Calculated properties

Crystal & Space group & Case & Functional & Remark & Result \\
\hline
Pb$_{4}$TiZr$_{4}$Sc & P4/m, no. 83 & - & HSE06 & - & elastic constant C33 148.8 GPa; elastic constant C44 69.51 GPa; Poisson's ratio (Hill average) 0.277; longitudinal speed of sound in a polycrystal 4.316 km/s; transverse speed of sound in a polycrystal 2.399 km/s; elastic Debye temperature 278.6 K \\
GaInFe$_{6}$B & P-6, no. 174 & non-spin-polarized & BEEF-vdW & - & volume 11.7 Å³/atom \\
Zr$_{2}$GeC MAX phase & - & - & r2SCAN & - & density of states within about 0.2 eV of the Fermi level 0.361 states/eV per atom \\
AlInPAs & Pmm2, no. 25 & at 3 gigapascals & PBEsol & doubtful & mean electronic relative permittivity 10.29; long-wavelength refractive index (mean over directions) 3.208 \\
Pt$_{2}$Sn$_{2}$TiS$_{10}$ & P3m1, no. 156 & - & HSE06 & - & calculated band gap 0.80 eV \\
V$_{2}$ErTl$_{3}$O$_{8}$ & P-3m1, no. 164 & - & PBEsol & - & density 7.277 g/cm³; mean distance to the nearest neighbour 1.948 Å; lattice constant a 5.923 Å; lattice constant c 7.588 Å; mean distance from the Tl site to its first shell of neighbours 2.883 Å \\
MgPb$_{3}$S$_{4}$ & Pmn2$_{1}$, no. 31 & - & PBEsol & - & formation energy -0.72 eV/atom \\
CuCa$_{2}$F$_{8}$ & C2/m, no. 12 & (010) biaxial strain, ε = +3% & AM05 & - & net magnetic moment 0.00 μB/atom \\
Pt$_{5}$Ge & C2/m, no. 12 & - & r2SCAN & doubtful: it includes the strain energy of another functional's geometry & formation energy -0.13 eV/atom \\
Al$_{2}$Fe$_{3}$Ti & P4/mmm, no. 123 & - & BLYP & - & density of states within about 0.2 eV of the Fermi level 0.941 states/eV per atom; spin polarisation near the Fermi level -49.65 %; largest spin moment on one atom 0.921 μB \\
Mn$_{3}$V$_{6}$TiZr$_{2}$ & Immm, no. 71 & uniaxial [001] strain of +1% & r2SCAN & - & lattice constant a 4.247 Å; lattice constant b 8.845 Å; lattice constant c 9.097 Å; density 6.811 g/cm³; mean distance to the nearest neighbour 2.531 Å; shortest distance from V to its first shell of neighbours 2.449 Å \\
Al$_{2}$ScInN$_{4}$ & I-4m2, no. 119 & lattice parameters set to YScAl$_{2}$N$_{4}$ values & PBEsol & - & calculated smallest direct gap 1.635 eV \\